Calculated properties

We ran LDA on r2SCAN+rVV10 geometries on a free-standing (111) slab of polar orthorhombic (Pca21) ZrO2 with 2 cation layers (polar c axis, in-plane lattice parameters relaxed, as-cut surface areas, clean surfaces, faces labeled by the as-cut polarization) (remark: not checked against measurements) and found that its ΔE_bulk of the parent phase relative to the m-phase (P21/c) is 40.1 meV per cation.

When an unsupported 8-cation-layer HfO2 (112) slab cleaved from the tetragonal P42/nmc phase (orientation given for a 3.6 × 3.6 × 5.2 Å bulk cell, each surface carrying 1 adsorbed NH3 per 36 Å²) is calculated with r2SCAN on r2SCAN+rVV10 geometries (remark: not checked against measurements), the ΔE_bulk of the parent phase relative to the m-phase (P21/c) is 147.5 meV per cation.

We ran HSE06 on r2SCAN+rVV10 geometries on an unsupported 3-cation-layer Hf0.5Zr0.5O2 (112) slab cleaved from the tetragonal P42/nmc phase (clean symmetry-constrained slab with alternating Hf and Zr planes, indexed to a 3.6 Å × 3.6 Å × 5.2 Å cell) (remark: not checked against measurements) and found that its ΔE_bulk of the parent phase relative to the m-phase (P21/c) is 124.8 meV per cation.